Calculated properties

| Crystal | Space group | Case | Functional | Remark | Result |
|---|---|---|---|---|---|
| monoclinic ScRh₂PtB | P2/m, monoclinic | Zn at the Pt position (Zn_Pt), 1-in-6 replacement | r²SCAN | - | density of states within about 0.4 eV of the Fermi energy 0.228 states/eV per atom |
| trigonal Ga₃BN₂P₂(112̄0) surface | P3m1, trigonal | 6.7 Å thin film | GGA-PBEsol | - | ionization energy 5.28 eV |
| monoclinic Ge₂ZrF₈ | C2/m, monoclinic | - | HISS | - | theoretical VBM–CBM gap 6.31 eV |
| monoclinic Mg₄NiO₅(100) surface | C2/m, monoclinic | 8.6 Å thin film | r²SCAN | doubtful | WF 4.18 eV |
| tetragonal ScRuGa₅ | P4/mmm, tetragonal | neutral Ga-on-Sc antisite defect (Ga_Sc), supercell size: 28 atoms, reference: pure elements | r²SCAN | - | defect formation enthalpy ΔHf 3.86 eV |
| rhombohedral ZrTa₂Ir₂Ga₂(101̄1) surface | R3̄m, rhombohedral | 11.1 Å thin film | DFT-LDA | - | density of states within about 0.2 eV of the Fermi energy 0.759 states/eV per atom |
| tetragonal BaZnAlSi₂(100) surface | I4̄m2, tetragonal | 6.7 Å thin film | GGA-PBEsol | - | density of states within about 0.2 eV of the Fermi energy 0.507 states/eV per atom |
| L21 NbCo₂Al | - | neutral missing Nb atom (v_Nb), simulation box of 32 atoms | HSE03 | doubtful | near-EF spin polarization -10.76 % |